Computed values

Task: estimate the r2SCAN+rVV10//rev-vdW-DF2 result for the splitting of surface-bound CH3OH into surface-bound CH3O and one hydrogen adatom on the nickel/silicon-terminated (010) face of NiSi (b the shortest axis, c the longest) (remark: not checked against measurements).
Answer: reaction energy with each species adsorbed separately -1.08 eV

Q: What does r²SCAN give for an O atom (bonded to 2 In and 1 Zn; to 3 In and 1 Zn without the defect; 2.09 Å from the defect) at an O vacancy (charge +2; the missing O was bonded to 3 In and 1 Zn; nearest metals In at 2.1 Å, Zn at 2.5 Å, In at 2.6 Å, In at 2.6 Å and In at 3.5 Å) in non-crystalline In-Zn oxide of metal composition In:Zn = 1:1 (remark: such values missed their lab check; a learned potential made the glass; includes a lasting rearrangement of the glass)?
A: The C_Q(¹⁷O) is 4.63 MHz and the asymmetry η_Q of the quadrupole coupling tensor is 0.25.

Task: estimate the scalar-relativistic Hartree-Fock result for a pair of neutral Au and Tl atoms in vacuum (ΔE = E_pair − ΣE_atom, lowest electronic state identified) (remark: not checked against measurements).
Answer: interaction energy at a separation of 0.45 Å 8311.9 eV, interaction energy at a separation of 0.5 Å 5782.5 eV, interaction energy at a separation of 0.6 Å 3044.9 eV, interaction energy at a separation of 0.7 Å 1725.0 eV, interaction energy at a separation of 0.8 Å 1020.1 eV and interaction energy at a separation of 0.9 Å 625.1 eV

Task: estimate the LDA result for perovskite (BaTiO3)_8 containing 2 substitutional Sn at Ti positions (Cm structure, one quasi-random supercell, no external stress, pseudo-cubic axes a, b, c from shortest to longest) (remark: the same calculation in PBEsol on the r2SCAN+rVV10 structure missed its lab check).
Answer: ε_∞,aa 5.64, ε_∞ (E ∥ b) 5.64 and optical dielectric constant along the c axis 5.48

Task: estimate the RPBE-D3//r2SCAN+rVV10 result for acetylacetone (enol) adsorbed on Si(111), with one Cl on each top Si atom (coverage 0.87 × 10¹⁴ cm⁻², molecular state) (remark: not checked against measurements).
Answer: adsorption energy E_ads (negative = exothermic) -0.36 eV

Task: estimate the PBE0-D3(BJ) result for the gas-phase reaction As(OH) → As + OH (remark: not checked against measurements).
Answer: bond dissociation enthalpy at 298 K 313.9 kJ/mol and reaction entropy at a temperature of 298 K and a pressure of 1 bar 102 J/(mol K)

Q: What does r²SCAN give for a Ga atom (bonded to 5 O; 2.62 Å from the defect) at an O vacancy (charge 0; the missing O was bonded to 3 In and 1 Ga; nearest metals In at 1.6 Å, In at 2.2 Å, In at 2.5 Å, Ga at 2.6 Å and Zn at 3.4 Å) in low-density a-InGaZnO4 model with ρ = 4.75 g·cm⁻³ (remark: such values missed their lab check; a learned potential made the glass)?
A: The ⁷¹Ga quadrupolar coupling constant C_Q is -25.1 MHz and the asymmetry η_Q of the quadrupole coupling tensor is 0.60.

Q: What does RPBE-D3//r2SCAN+rVV10 give for pyridine adsorbed on fluorinated monoclinic HfO2(001), with 7.6 bridging F per nm² (coverage 0.95 × 10¹⁴ cm⁻², molecular state) (remark: not checked against measurements; one of several forms of this termination; the surface is metastable, as it has a lower form)?
A: The adsorption energy E_ads (negative = exothermic) is -1.30 eV.

Task: estimate the r²SCAN result for wurtzite Ga0.75Sc0.25N with Gd on 12.5% of the cation sites (stress-free, one quasi-random Ga30Sc12Gd6N48 cell) (remark: not checked against measurements).
Answer: kt2 (electromechanical coupling) 12.7 %

Task: estimate the r²SCAN result for Li-Al co-doped wurtzite ZnO with 25% Li and 25% Al on the cation sites (unstressed, disorder represented by a single Zn24Li12Al12O48 quasirandom cell) (remark: not checked against measurements).
Answer: lattice parameter a 3.168 Å and cell length c 5.049 Å

Q: What does DD-PBE0 give for substitutional Cl at the O site in a-InGaZnO with In:Ga:Zn = 1:1:4 (remark: a learned potential made the glass; not checked against measurements; the sites that gave a value needn't be typical)?
A: The width (standard deviation) of the distribution over sites of V_O filling energies (from half a molecule of Cl2, charge going from 0 to +1, E_F = E_CBM) is 0.12 eV and the width (standard deviation) of the distribution over sites of V_O filling energies (from half a molecule of Cl2, charge going from +2 to +1, E_F = E_CBM) is 0.26 eV.

Q: What does RPBE ΔSCF on r2SCAN+rVV10 geometries give for an In atom (bonded to 3 N) of gaseous tris(dimethylamido)indium (In(NMe2)3) (one molecule in free space) (remark: its lab check passed, but lacked some of these elements)?
A: The In 3d5/2 core-level shift vs. In bonded to 3 C in gas-phase TMIn is -0.39 eV.

Q: What does RPBE give for O at the coincidence interface of Rh(111) with Ti(0001) (one solute atom per 1.00 nm², matched at 16:13 surface cells, rotated by 13.9°, Ti strained by 1.6% and 1.6%) (remark: not checked against measurements; an idealized interface, with no sites tried inside the Ti; a lower structure may exist)?
A: The E_seg at the most stable segregation site, relative to an interstitial site in bulk Rh (negative if bound) is -5.45 eV.

Q: What does ωB97M-V/SMD//B3LYP-D4 give for the rupture of the Si–N linkage upon HF2⁻ attack on Si(OH)2F–NHSiH3 (a molecular model of silicon nitride) in aqueous media (associative pathway, 3 additional explicit waters, etchant concentration 1 mol/L) (remark: this method missed its lab check)?
A: The G(reactant complex) − G(separated reactants) at 25 °C is 9.3 kJ/mol, the Gibbs free energy of the first transition state (Si-F bond formation and H transfer) relative to the separated reactants at 25 °C is 35.9 kJ/mol, the G_rel of the 1st intermediate (adduct, T = 25 °C, referenced to separated reactants) is 4.2 kJ/mol, the Gibbs free energy of TS2 (2 H transfers) relative to the separated reactants at 25 °C is 28.9 kJ/mol, the Gibbs energy ΔG of the 2nd intermediate (addition complex) relative to the infinitely separated reactants at 25 °C is -9.3 kJ/mol and the Gibbs free energy change from the isolated reactants to transition state 3 (silicon–nitrogen bond scission) at 25 °C is -7.4 kJ/mol.

Q: What does GGA-PBEsol give for a 4-atom Ru cluster on monolayer MoSe2 (lowest form found, unreacted with the surface) (remark: the same calculation in r2SCAN+rVV10 missed its lab check; rests on an intact structure that is metastable against reacting with the surface)?
A: The dissociation energy into adsorbed 2-atom and 2-atom clusters is 4.59 eV.

Task: estimate the r2SCAN+rVV10 result for one triplet O2 molecule in a-C:H with a hydrogen content of 36 at.% (simulation cell C96H54) (remark: not checked against measurements; the glass is a bond-switching model; the search can miss sites where the gas takes an electron or reacts; in some cells another electronic state may be lower).
Answer: solution energy E_sol at the lowest-energy site (gas-phase reference, negative = bound, median over 5 simulation cells) -0.32 eV and energy of solution from the free gas into the most stable site, zero-point energy included (negative if bound, median of 5 simulation cells) -0.31 eV